DFT results

crystal  symmetry  functional  result  measured
triclinic CdZn$_2$(PO$_4$)$_2$  P$\bar{1}$, #2  HSE  calculated direct band gap 5.01 eV; calculated E$_g$ (with SOC) 4.75 eV  -
rhombohedral Ca$_2$LaSbO$_6$  R$\bar{3}$, #148  r²SCAN  electric field gradient V$_{zz}$ at Ca 3.65 ×10²¹ V/m²; calcium electric field gradient (EFG) asymmetry parameter 0.00; Ca NQCC (absolute value) 3.60 MHz; frequency of the uppermost Ca NQR line 0.772 MHz; electric field gradient V$_{zz}$ at La 13.6 ×10²¹ V/m²; lanthanum electric field gradient (EFG) asymmetry parameter 0.00  -
triclinic C$_6$H$_8$Br$_2$HgN$_2$  P$\bar{1}$, #2  r2SCAN+rVV10  electron effective mass 4.60 m_0  -
tetragonal Ca$_2$Ni$_4$RuGe$_3$  P$\bar{4}$m2, #115  r²SCAN  calcium 3d density of states at the Fermi energy per eV per calcium atom 0.29; nickel 3d density of states at the Fermi energy per eV per nickel atom 0.61; ruthenium 4d density of states at the Fermi energy per eV per ruthenium atom 0.89; germanium 4s density of states at the Fermi energy per eV per germanium atom 0.034; germanium 4p density of states at the Fermi energy per eV per germanium atom 0.45  -
hexagonal TaMnGaC  P6$_3$mc, #186  r²SCAN  real part of the dielectric constant at a wavelength of 633 nm 6.1; imaginary part of the dielectric constant at a wavelength of 633 nm 21  -
orthorhombic RuCuAl  Cmmm, #65  r²SCAN  product of resistivity and electron mean free path along the least favourable axis 20.2 ×10⁻¹⁶ Ω m²  -
Tl3Sc2PaS6  C2/m  r2SCAN+rVV10  calculated band-gap energy 0.00 eV  -
cubic YbPb$_3$  Pm$\bar{3}$m, #221  r²SCAN  formation energy -0.41 eV per atom  formation enthalpy -35.37 kcal/mol (AuCu3 type, 298 K, DTA)
rhombohedral lithium ytterbium sulfide  R$\bar{3}$m, #166  r²SCAN  mean Bader effective charge Q$_B$ of Li 0.91 e; mean Bader effective charge Q$_B$ of Yb 1.85 e; mean Bader effective charge Q$_B$ of S -1.38 e  -
orthorhombic SrAg$_2$InGa  Imm2, #44  r²SCAN  mean Bader effective charge Q$_B$ of Sr 1.42 e; mean Bader effective charge Q$_B$ of Ag -0.52 e; mean Bader effective charge Q$_B$ of In -0.05 e; mean Bader effective charge Q$_B$ of Ga -0.32 e  -
chalcopyrite LiInTe2  I-42d  r2SCAN+rVV10  elastic tensor component C$_{11}$ 36.0 GPa; elastic tensor component C$_{12}$ 21.1 GPa; elastic tensor component C$_{13}$ 24.3 GPa; elastic tensor component C$_{33}$ 40.3 GPa; elastic tensor component C$_{44}$ 17.1 GPa; elastic tensor component C$_{66}$ 14.4 GPa  -
Y5Mo2O12  C2/m  r2SCAN+U  ∂E$_g$/∂p -3.2 meV/GPa; calculated dE_g/d ln V 0.54 eV; calculated direct band gap deformation potential ∂E$_g$,dir/∂ln V 0.31 eV; normalized volume derivative of the magnetic moment, (V/M)(dM/dV) 0.17; bulk modulus 171 GPa  -
Zr3Cu4Si4  Immm  r²SCAN  ratio of absorption cross-section to particle volume for a small sphere suspended in water at wavelengths of 400 to 700 nm 14 μm²/μm³; ratio of absorption cross-section to particle volume for a small sphere suspended in water at wavelengths of 700 to 1350 nm 5.9 μm²/μm³  -
La4CuMn3O12  P-1  r2SCAN+U  number of 5d electrons per lanthanum atom in filled states 1.1; centroid of the occupied La 5d PDOS (E$_F$ = 0) -4.21 eV; number of 4f electrons per lanthanum atom in filled states 0.2; centroid of the occupied La 4f PDOS (E$_F$ = 0) -3.27 eV; number of 3d electrons per copper atom in filled states 9.2; centroid of the occupied Cu 3d PDOS (E$_F$ = 0) -4.32 eV  -
Au4Si  I-42m  r²SCAN  bulk modulus K 123 GPa  -
orthorhombic Ba$_2$Cu$_2$In  Cmmm, #65  r²SCAN  elastic tensor component C$_{44}$ 22.4 GPa; elastic tensor component C$_{55}$ 24.3 GPa; elastic tensor component C$_{66}$ 22.0 GPa  -
tetragonal TiTaPt$_2$  P4/mmm, #123  r²SCAN  L* 81; CIE a* 0.00; CIELAB b* (+ yellow, − blue) 6; chroma (C*$_{ab}$) 6  -
CuNpF6 (copper neptunium fluoride)  P-1, #2  r²SCAN  electron effective mass m$_e$* (10° off the b-axis) 4.5 m_0; effective mass of electrons at an angle of 11° to the crystallographic c axis 4.8 m_0  -
tetragonal Sc$_3$TiRh$_4$  P4/mmm, #123  r²SCAN  rigidity modulus 43.7 GPa; modulus of elasticity 120 GPa; Poisson coefficient 0.37; calculated density 7.65 g/cm^3; bulk modulus 155 GPa; universal anisotropy index A^U 1.2  -
tetragonal indium(III) telluride  I4$_1$md, #109  r2SCAN+rVV10  rigidity modulus 7.4 GPa; modulus of elasticity 19.0 GPa; Poisson coefficient 0.29; calculated density 5.03 g/cm^3; bulk modulus 14.7 GPa; universal anisotropy index A^U 4.6  In2Te3 (β, sphalerite, F-43m): density 5.73 g/cm³
triclinic AuTeBr$_8$  P$\bar{1}$, #2  r2SCAN+rVV10  energy separation between the two highest valence bands 0.01 eV  -
monoclinic La$_8$Ga$_2$Sn  C2/m, #12  r²SCAN  DOS(E$_F$) 0.84 per eV per atom  -
monoclinic Ca$_2$AuP  P2$_1$/m, #11  r²SCAN  formation energy -1.10 eV per atom  -
monoclinic C$_4$H$_6$NiS$_6$  P2$_1$/c, #14  r²SCAN  electronic band gap at the r2SCAN level without SOC 0.87 eV  -